{"compound": "alpha-Hf", "lab value": "resistivity 32 μΩ cm (hexagonal, single crystal, in the basal plane, 273 K), resistivity 32.7 μΩ cm (hexagonal, single crystal, along c, 273 K), electron–phonon coupling constant 0.34 (by McMillan's formula)", "method": "PBEsol", "lowest optical phonon at the zone centre (negative if imaginary) [cm⁻¹]": 79.24, "resistivity from phonons at 300 K (in the basal plane) [μΩ cm]": 30.58, "resistivity from phonons at 300 K (along c) [μΩ cm]": 27.73, "electron-phonon coupling constant λ": 0.408, "electrons' mean free path at 300 K [nm]": 5.061}
{"compound": "Hg2GeSiAs4", "space_group": "I-4", "method": "PBEsol", "lowest optical phonon at the zone centre (negative if imaginary) [cm⁻¹]": 24.24}
{"compound": "1T-HfS2", "space_group": "P-3m1", "system": "+3% shear strain between [1-100] and [11-20]", "method": "rVV10", "lowest optical phonon at the zone centre (negative if imaginary) [cm⁻¹]": 131.5, "mean lattice thermal conductivity at 300 K [W/(m K)]": 10.18, "lattice thermal conductivity across the c axis at 300 K [W/(m K)]": 13.73, "mean lattice thermal conductivity at 300 K with a single isotope of each element [W/(m K)]": 10.23}
{"compound": "Cd4Zn2S3Se3", "space_group": "P3m1", "method": "MACE-MPA-0 (machine-learned potential)", "lowest optical phonon at the zone centre (negative if imaginary) [cm⁻¹]": 22.71}